Formula; System; Functional; Remark; Energy of the pre-reaction complex relative to the gas-phase molecule and the bare glass [eV]
hydrogenated amorphous silicon carbon nitride (SiCN:H) with 39 at.% H (model composition Si36N22C28H54); reaction Si-CH3 + CH3OH → Si-OCH3 + CH4 of one molecule with one Si-CH3 bond, one site picked for a low product, d(Si–C) = 1.86 Å, CN(attacked Si) = 1 H + 2 N + 1 C, CN(leaving C) = 3 H + 1 Si, angles at C = 105°, 107° and 120° to this bond; PBE0-D3(BJ) on r2SCAN+rVV10 geometries; "not checked against measurements; the glass is a bond-switching model"; -0.40